Simulation summary

compound & space group & system & theory & remark & result & observed \\
\hline
GaAl2B3N6 & P3m1 & - & r2SCAN meta-GGA & - & static dielectric constant ε_0 10.2 & - \\
dhcp Mg & P63/mmc & started as P63/mmc & GGA-PBEsol & doubtful & density of states within about 0.2 eV of the Fermi energy 0.463 states/eV per atom; average electron speed at the Fermi level 8.823 10⁵ m/s & - \\
Pb₄C₃Ge & R3m & - & r²SCAN+rVV10 & - & density of states within about 0.2 eV of the Fermi energy 0.180 states/eV per atom & - \\
PbSrF4 & R-3m & on the lattice of BaSrF4 & optB88-vdW & without LO-TO splitting & highest optical phonon frequency at Γ 289 cm^-1 & - \\
In₄Se₃S & P3m1 & - & PET-MAD-S 1.6+D3(BJ) (machine-learned potential) & without LO-TO splitting & highest optical phonon frequency at Γ 274 cm^-1 & - \\
Nb₂HfC₃ & C2/m & C2/m atomic arrangement with 39% mixed pairs & DFT-LDA & doubtful: it includes the strain energy of another functional's geometry & formation enthalpy -0.76 eV atom⁻¹ & - \\
SnHfSr₂O₆ & I4/m & - & GGA-PBE & - & volume per atom 14.0 Å3/atom & - \\
Hf₂La₂O₇ pyrochlore & - & - & PBE0@PBE & - & calculated band gap 6.81 eV & Hf2La2O7 (Fd-3m): band gap 5.6 eV (film, photoconductivity) \\
α-PtO₂ & P3̄m1 & ε_biax = +2.4% in the (0001) plane & PBE+D3(BJ) & without LO-TO splitting & highest optical phonon frequency at Γ 533 cm^-1 & unstrained PtO2 (α, P-3m1): highest zone-centre phonon 560 cm⁻¹ (Eg, highest of Raman-active modes only, Raman scattering) \\
Au₇Ag & Fm3̄m & - & r2SCAN meta-GGA & - & formation enthalpy -0.03 eV atom⁻¹ & - \\
ZnGe₂HfO₅ & P3m1 & - & r²SCAN+rVV10 & - & lowest optical-branch frequency at the BZ center (negative for an imaginary mode) 13.08 cm^-1 & - \\
1T-NbSe₂ & - & - & DFT-LDA & - & lowest optical-branch frequency at the BZ center (negative for an imaginary mode) 152.0 cm^-1 & - \\